1. Cs2PuTa3O12 [R-3m, rhombohedral]: r2SCAN+U mean Bader charge (Cs) 0.92 e, mean Bader charge (Pu) 2.83 e, mean Bader charge (Ta) 3.06 e, mean Bader charge (O) -1.15 e
2. C20H28MgNa2O26 [C2/m]: r2SCAN+rVV10 mean Bader charge (Na) 0.91 e, mean Bader charge (Mg) 1.78 e, mean Bader charge (H) 0.57 e, mean Bader charge (C) 0.68 e, mean Bader charge (O) -1.27 e
3. Co4AuSe8 [F-43m, cubic]: r²SCAN mean Bader charge (Co) 0.55 e, mean Bader charge (Au) 0.05 e, mean Bader charge (Se) -0.28 e
4. KZnInBr4 [P21/m]: r2SCAN+rVV10 mean Bader charge (K) 0.85 e, mean Bader charge (Zn) 0.99 e, mean Bader charge (In) 0.77 e, mean Bader charge (Br) -0.65 e
5. Li3BaReN3 [R-3, rhombohedral]: r²SCAN mean Bader charge (Li) 0.87 e, mean Bader charge (Ba) 1.29 e, mean Bader charge (Re) 1.20 e, mean Bader charge (N) -1.70 e
6. Sc2Ir5Ge [Pbam, orthorhombic]: r²SCAN mean Bader charge (Sc) 1.63 e, mean Bader charge (Ir) -0.72 e, mean Bader charge (Ge) 0.34 e
7. Mg8Ir2In [Cm]: r²SCAN mean Bader charge (Mg) 1.46 e, mean Bader charge (Ir) -4.41 e, mean Bader charge (In) -2.90 e
8. AgAu12In6 [P-1, triclinic]: r²SCAN mean Bader charge (Ag) 0.25 e, mean Bader charge (Au) -0.40 e, mean Bader charge (In) 0.75 e
9. Ag2HfF7 [C2/c, monoclinic]: r²SCAN mean Bader charge (Ag) 1.09 e, mean Bader charge (Hf) 2.92 e, mean Bader charge (F) -0.73 e
10. BiMgSc2O6 [R3, rhombohedral]: r²SCAN mean Bader charge (Bi) 2.12 e, mean Bader charge (Mg) 1.76 e, mean Bader charge (Sc) 2.10 e, mean Bader charge (O) -1.35 e
11. VMoIr2 [P4/mmm, tetragonal]: r²SCAN mean Bader charge (V) 1.19 e, mean Bader charge (Mo) 0.78 e, mean Bader charge (Ir) -0.99 e
12. Ta2Cr4C3As3 [C2/c, monoclinic]: r²SCAN mean Bader charge (Ta) 1.79 e, mean Bader charge (Cr) 1.15 e, mean Bader charge (C) -1.75 e, mean Bader charge (As) -0.97 e
13. ScNi2P2 [I4/mmm, tetragonal]: r²SCAN mean Bader charge (Sc) 1.62 e, mean Bader charge (Ni) -0.05 e, mean Bader charge (P) -0.76 e
14. monoclinic Li2SnO3 [C2/c, monoclinic]: r²SCAN mean Bader charge (Li) 0.91 e, mean Bader charge (Sn) 2.49 e, mean Bader charge (O) -1.44 e
15. YCu2P2 [P-3m1]: r²SCAN mean Bader charge (Y) 1.78 e, mean Bader charge (Cu) 0.27 e, mean Bader charge (P) -1.16 e
16. Ba2Ga3Al5 [Ibam, orthorhombic]: r²SCAN mean Bader charge (Ba) 1.17 e, mean Bader charge (Ga) -1.47 e, mean Bader charge (Al) 0.41 e
17. RbSnSbTe3 [P2_1/m, monoclinic]: r2SCAN+rVV10 mean Bader charge (Rb) 0.79 e, mean Bader charge (Sn) 0.48 e, mean Bader charge (Sb) 0.72 e, mean Bader charge (Te) -0.66 e
18. Ca2InGa [P4/mmm, tetragonal]: r²SCAN mean Bader charge (Ca) 1.31 e, mean Bader charge (In) -1.32 e, mean Bader charge (Ga) -1.29 e
19. La2Cr2C3 [C2/m, monoclinic]: r²SCAN mean Bader charge (La) 1.44 e, mean Bader charge (Cr) 1.03 e, mean Bader charge (C) -1.65 e
20. C10H14Cl6Ga2S2 [C2/c, monoclinic]: r2SCAN+rVV10 mean Bader charge (Ga) 1.57 e, mean Bader charge (C) -0.07 e, mean Bader charge (H) 0.09 e, mean Bader charge (S) -0.04 e, mean Bader charge (Cl) -0.61 e
21. Sc6CuIn5 [Cmmm, orthorhombic]: r²SCAN mean Bader charge (Sc) 1.31 e, mean Bader charge (Cu) -1.23 e, mean Bader charge (In) -1.33 e
22. Li7CoN4 [P4_2/nmc, tetragonal]: r²SCAN mean Bader charge (Li) 0.86 e, mean Bader charge (Co) 1.12 e, mean Bader charge (N) -1.78 e
23. Y2Cu7Al [P-4m2, tetragonal]: r²SCAN mean Bader charge (Y) 1.74 e, mean Bader charge (Cu) -0.68 e, mean Bader charge (Al) 1.27 e
24. C14H14Cl2N4O4 [P2_1/c, monoclinic]: r2SCAN+rVV10 mean Bader charge (C) 0.49 e, mean Bader charge (H) 0.28 e, mean Bader charge (O) -1.24 e, mean Bader charge (N) -1.33 e, mean Bader charge (Cl) -0.26 e